DFT results

compound  functional  Ta Hirshfeld charge (first reactant) [e]  bond length r(N–N) for the reacting bond of reactant 2 [Å]  order of the reacting nitrogen-nitrogen bond in the second reactant from Mayer analysis  Hirshfeld atomic charge of N at the reaction center in reactant 2 [e]
gas-phase oxidative addition TaHCp2 + N2H4 → TaH(NH2)2Cp2  ωB97X-D3(BJ)  0.24  1.42  1.08  -0.23